DFT results

r²SCAN gives Mn3Pt(0001) (P63/mmc, #194) a work function of 4.54 eV.
r²SCAN predicts that Hf2Zr2Os2PdPtSb4(11-20) (R3m, #160) has a work function of 4.10 eV.
r²SCAN gives MoReSi2(201) (P21, #4) a work function of 4.54 eV.
r²SCAN predicts that Pd2AgCd(110) (I4/mmm, #139) has a work function of 4.31 eV.